wolframite-type InVO<sub>4</sub>, gallium substituting for vanadium, substituted fraction x = 1/4 | r2SCAN+D3(BJ) | net spin magnetization integrated over the cell 2 μB | maximum atom-resolved spin moment 0.737 μB
W<sub>2</sub>MoVTe<sub>8</sub> (P3m1, #156), neutral vanadium-on-tungsten antisite (site 1 of 2), 36-atom simulation cell | rVV10 (remark: doubtful: the moment doesn't fit the electron count, so bands are partly filled on this k-mesh) | net spin magnetization integrated over the cell 3.607 μB | maximum atom-resolved spin moment 1.036 μB
TaMnNi<sub>3</sub>Rh<sub>3</sub> (Amm2, #38) | PBEsol+SOC | density of states within about 0.4 eV of the Fermi energy 1.016 states/eV per atom | maximum atom-resolved spin moment 3.350 μB | largest magnitude of the atomic orbital moment μ<sub>L</sub> 0.034 μB
CaLa<sub>2</sub>Se<sub>4</sub> (P2/m, #10) | DFT-r2SCAN | computed width of the largest electronic gap close to E<sub>F</sub> 1.694 eV | computed electronic gap between occupied and empty levels 1.694 eV
V<sub>3</sub>W<sub>3</sub>Mo<sub>2</sub>(010) surface (Immm, #71), 6.5 Å thick | PET-OMat-S (machine-learned potential) | E<sub>surf</sub> 2.94 J m-2
InGaBi2 (I-42d) | BEEF-vdW | density of states within about 0.2 eV of the Fermi energy 0.092 states/eV per atom
Hf<sub>5</sub>MoFe<sub>4</sub>(110) surface (P4/mmm, #123), 4.4 Å thick | DFT-PBEsol | density of states within about 0.2 eV of the Fermi energy 1.156 states/eV per atom
V2AuS4 (Imm2) | DFT-r2SCAN | cell length a 3.204 angstrom | b 14.91 angstrom | c-axis length 5.564 angstrom | crystallographic density D<sub>x</sub> 5.337 g/cc | average nearest-neighbour interatomic distance 2.319 angstrom | minimum atomic pair distance r<sub>min</sub> 2.291 angstrom
SrMg<sub>2</sub>InSn (I4mm, #107) | TM | density of states within about 0.4 eV of the Fermi energy 0.297 states/eV per atom
Cs<sub>2</sub>TlAs(010) surface (P2<sub>1</sub>/m, #11), 7.5 Å thick | DFT-HSE06 | IP 2.59 eV
Ta<sub>3</sub>Mo(110) surface (Fm-3m, #225), 6.9 Å thick | DFT-PBEsol | density of states within about 0.2 eV of the Fermi energy 1.078 states/eV per atom
Ru<sub>3</sub>Ir (P6<sub>3</sub>/mmc, #194), iron substituting for ruthenium, substituted fraction x = 1/18 | DFT-r2SCAN | density of states within about 0.4 eV of the Fermi energy 0.826 states/eV per atom | spin polarisation of the electronic states near the Fermi level 2.19 % | net spin magnetization integrated over the cell 2.631 μB | maximum atom-resolved spin moment 3.021 μB